Calculated properties

Q: What does WC give for Ta2WMo2 in I4mm (+1.5% biaxial strain in the (001) plane, other dimensions held)?
A: The DOS near E_F (about ±0.2 eV) is 0.522 states/eV per atom.

Q: What does GGA-PBEsol give for Ni3IrGe2Si2 in I4mm (-3% uniaxial strain along [110])?
A: The DOS near E_F (about ±0.2 eV) is 0.223 states/eV per atom.

Task: estimate the DFT-LDA result for RhCu in P-6m2.
Answer: DOS near E_F (about ±0.2 eV) 1.379 states/eV per atom, mean Fermi velocity ⟨v_F⟩ 2.675 10⁵ m/s and maximum local spin moment 0.000 Bohr magnetons

Task: estimate the DFT-LDA result for hexagonal Zr3In2Ga3 in P-6m2.
Answer: DOS near E_F (about ±0.2 eV) 0.591 states/eV per atom